the gas-phase dissociative electron attachment e⁻ + WF6(NMe3) → WF6⁻ + NMe3 was studied in r²SCAN-D4//ωB97X-D3(BJ) (remark: not checked against measurements), where its thermochemical threshold at 0 K equals -2.19 eV.
A Ta atom (bonded to 2 O at 1.91 to 2.06 Å and 4 N at 2.07 to 2.36 Å; 0.7 Å outside the electrode's outer plane) in a stack of amorphous HfO2 film with TaN(001) top and bottom electrodes and 4.8 × 10¹⁴ cm⁻² of extra oxygen was studied in LAK ΔSCF on r²SCAN geometries (remark: atoms' shifts narrowly missed their lab check; one small model of the interface; the stack has a lower, rebuilt form), where its ΔE_B(Ta 4f) relative to TaF5 vapor (solid referred to the Fermi level, vapor to the vacuum level) equals -10.37 eV and its Ta 4f core-level shift relative to the mean binding energy inside the electrode equals 1.40 eV.
vacancy-compensated Tm-doped Pca2₁ ZrO2, Tm on 12.5% of cation sites and vacancies on 3.12% of O sites (zero pressure, one Zr28Tm4O62 SQS) was studied in r2SCAN meta-GGA (remark: the polar phase is strongly distorted), where its tr(ε^S)/3 (static, relative) equals 32.7, its clamped static relative permittivity along a (long axis) equals 29.2, its static dielectric tensor component ε_22 at constant strain equals 28.6 and its static dielectric constant along the polar c axis at fixed strain equals 40.3.
Within transition-state theory on r²SCAN+rVV10, the reaction [C6H4N3]* + Ru(EtCp)2 → EtCp* + [C6H4N3]Ru(EtCp) (Ru(EtCp)2 = bis(ethylcyclopentadienyl)ruthenium) at a full inhibitor layer of benzotriazole (bound by benzotriazole + OH* → C6H4N3* + H2O; 2.1 per nm²), less one molecule per cell, on a-SiO2 with a surface OH coverage of 4.1 per nm² (10 Pa gas pressure, 1.45 nm² cell) (remark: not checked against measurements; from a constrained structure, not a true saddle; one patch of a glass that a learned potential made; the reference layer relaxed to a lower form; the slab has a lower form; with estimated vibrations) is found to have a log10 of the first-order pre-exponential factor for reaction of the adsorbed species in s⁻¹ at 250 °C of 13.7 and a log10 of the first-order rate constant for reaction of the adsorbed species, in s⁻¹, at 250 °C of -10.8.